DFT results

Within HISS, a C vacancy near the SiO₂/4H-SiC interface on the polar faces (model 3) (0.7 Å into the 4H-SiC from interface 2, the C face, (000-1), of 4H-SiC against SiO2, at a site bonded to 4 Si) (remark: one site in one model; one charge is only metastable; the defect moves or rebonds away from this site; includes a wider rearrangement of the stack; the same calculation in HSE06 missed its lab check) is found to have a transition level above valence band of 4H-SiC (+1/0) of -0.48 eV, a transition level above valence band of 4H-SiC (0/-1) of 5.89 eV and a transition level above valence band of 4H-SiC (0/-2) of 4.66 eV.